Simulation summary

Hf3AlC (Cmcm), dilute Mg solute by PBEsol => heat of solution of Mg on Al's site 0.73 eV, heat of solution of Mg on Al's site at saturation 0.73 eV, change of volume by one atom of Mg on Al's site 3.9 Å³